First-principles data

PBEsol+SOC gives tetragonal Fe2B (I4/mcm) a net magnetic moment of 1.23 μB/atom. In experiments on it, the saturation moment per atom is 1.27 μB (extrapolated to 0 K). r²SCAN+D3(BJ) gives 1T-VS2 (P-3m1) (+1.12% shear strain between [11-20] and [0001]) a net magnetic moment of 0.33 μB/atom. HSE predicts that Ni₇Cu (Fm3̄m, #225) (on the lattice of Pd7Cu) has a net magnetic moment of 0.73 μB/atom. r²SCAN gives BaGd₂O₃ (P3̄m1, #164) (remark: not the ground state) a net magnetic moment of 2.34 μB/atom.